DFT results

spinel Ga2ZnO4 by G0W0@r²SCAN → lowest direct QP gap from one-shot GW starting from r2SCAN 5.23 eV, minimum direct gap minus fundamental gap from G0W0 on top of r2SCAN 0.25 eV